DFT results

r2SCAN+rVV10 gives the reaction Ge2H6(g) + H* → GeH3* + GeH4(g) (exchange with a surface group; the molecule's Ge atom gives one of its own H atoms to the leaving group, and takes the surface's) at a surface Si atom on biaxially strained H-covered Si(001)-(2×1), ε = +3.0% (periodic surface cell, 2.51 nm²) (remark: not checked against measurements) an adsorption energy before reaction (negative if bound) of -0.38 eV, a reaction energy (from the separated reactants to the separated products) of -0.15 eV, a reaction energy (from the separated reactants to the adsorbed products, before desorption) of -0.31 eV and a desorption energy of the gaseous product of 0.16 eV.
r2SCAN+rVV10 gives the reaction Sn-O-H* + Hf(NMe2)4 → Sn-O-Hf(NMe2)3* + HNMe2 (next cycle's ligand exchange; following O-H* + SnCl4 → O-SnCl3* + HCl and then O-SnCl3* + H2O → O-SnCl2(OH)* + HCl and then O-SnCl2(OH)* + H2O → O-SnCl(OH)2* + HCl and then O-SnCl(OH)2* + H2O → O-Sn(OH)3* + HCl; the grafted Sn is bonded to one O and one OH of the surface) on SiO2(101) surface (α-cristobalite) bearing 4.9 OH/nm² as single silanols (periodic surface cell, 1.63 nm²) (remark: not checked against measurements) an adsorption energy before reaction (negative if bound) of -2.62 eV.